Simulation summary

SnSiO4 [Cmmm, No. 65] by GGA-PBE → cell parameter a 6.327 Å, cell parameter along the b axis 6.503 Å, lattice parameter c 2.979 Å, volumetric mass density 5.713 g cm⁻³, mean nearest-neighbour distance 1.852 Å, separation of the closest pair of atoms 1.773 Å
2H-MoSSe [P63mc], neutral Se-on-S antisite, 24-atom cell, from the pure elements by rev-vdW-DF2 → formation energy E_f 0.53 eV
Tl2AlInSe4 [I-42m], (100) surface, 4.0 Å film by GGA-PBEsol → ionisation energy 5.59 eV
Bi2O2S [I4/mmm, No. 139] by MACE-MPA-0 (machine-learned potential) → formation energy -1.10 eV/atom
Ba4SeS7 [P1, No. 1] by LDA → volumetric mass density 4.254 g cm⁻³, mean nearest-neighbour distance 2.460 Å, cell parameter a 4.658 Å, cell parameter along the b axis 8.922 Å, lattice parameter c 9.049 Å, average distance from Se to the nearest atom 2.267 Å
copper sulfide CuS2 [Pa-3, No. 205], substitutional selenium on the sulfur site, site fraction 1/16 by LDA → cell parameter a 5.679 Å, average distance from the dopant atom to the nearest neighboring atom 2.176 Å, volumetric strain based on volume per atom 1.182 %
AgAlS2 [P3m1], (11-20) surface, 12.2 Å film by GGA-PBEsol → mean nearest-neighbour distance 2.336 Å, extent of the slab's atomic coordinates along the surface normal 11.03 Å, separation of the closest pair of atoms 2.255 Å
niobium tungsten oxide NbWO4 [Cmmm, No. 65] by GGA-PBE → B0 258 GPa
Hf3S4Se2, neutral vacant selenium site (site 2 of 2) in a sheet, supercell size: 27 atoms by GGA-PBE (remark: doubtful) → WF 4.82 eV
Cr2Br5Cl, sheet by GGA-PBE → largest local magnetic moment (spin contribution) 2.730 μ_B
Al4AsP3 [Cm, No. 8] by PET-OMat-S (machine-learned potential) → B0 78 GPa
Cu3Au-type Ni3Mn (111) surface, d_slab = 4.0 Å by GGA-PBEsol → surface energy 2.37 J m-2
copper chromium hafnium selenide CuCrHfSe4 [P2/m, No. 10], neutral native selenium interstitial, 28 atoms per supercell, pure elements as reference by SevenNet-0 (machine-learned potential) → formation energy E_f 1.68 eV
hafnium zirconium selenide Hf2ZrSe6 [R-3, No. 148], freestanding sheet, N = 2 layers by PBE+D3(BJ) → mean nearest-neighbour distance 2.673 Å, out-of-plane distance between the outermost atoms 9.272 Å, average interlayer spacing 6.091 Å
β-GaAlO3 (001) surface, d_slab = 5.6 Å by SevenNet-l3i5 (machine-learned potential) → surface energy 0.78 J m-2
AuCd-type MoIr (001) surface, d_slab = 9.6 Å by vdW-DF-cx → WF 4.86 eV
CoCrS2Br2 [Pmm2, No. 25], freestanding sheet, 1-layer by LDA (remark: doubtful: it includes the strain energy of another functional's geometry) → formation energy -0.73 eV/atom
In2C3N6 [R-3c, No. 167] by rev-vdW-DF2 (remark: doubtful: it includes the strain energy of another functional's geometry) → formation energy 0.00 eV/atom
cobalt chloride CoCl2 [P-3m1, No. 164], freestanding sheet, N = 2 layers by revPBE → ionisation energy 5.82 eV
SnSi5C6 [P3m1], neutral C-on-Si antisite (site 4 of 5), 36-atom cell by HSE06@PBE → calculated width of the largest electronic gap close to EF 1.423 eV, calculated electronic gap between occupied and empty levels 1.423 eV
vacancy-ordered double perovskite Cs2SnI6, neutral tin antisite on the iodine site, 36 atoms per supercell, pure elements as reference by GGA-PBEsol → formation energy E_f 0.71 eV
L1₂-ordered AgPt3 by PET-MAD-S 1.6 (machine-learned potential) → formation energy 0.01 eV/atom
magnesium cobalt fluoride MgCoF4 [Cmmm, No. 65] by PBEsol+U → magnetic moment per atom 0.50 μ_B/atom
Ag-Pd compound Ag3Pd [Pm-3m, No. 221] by WC+SOC → density of states within about 0.4 eV of the Fermi energy 0.276 states/eV per atom